Crystal & Functional & Remark & Result \\
\hline
F diffusion along the Σ3 (112)[1-10] symmetric tilt grain boundary in bcc W & PBEsol & the same calculation in r2SCAN missed its lab check & diffusion barrier of interstitial F along [1$\bar{1}$0] 1.03 eV; diffusion barrier of interstitial F along [11$\bar{1}$] 0.94 eV \\
F diffusion in bulk bcc Mo & r2SCAN & this method missed its lab check & migration barrier of the interstitial F 0.22 eV \\